DFT results

M06-SX run on As2MgSb2Sr4Zn (space group Cm, no. 8) (remark: doubtful: it includes the strain energy of another functional's geometry) finished: mixing energy relative to Sr4MgZnSb4 and Sr4MgZnAs4 in the Cm structure = 6.554 meV per atom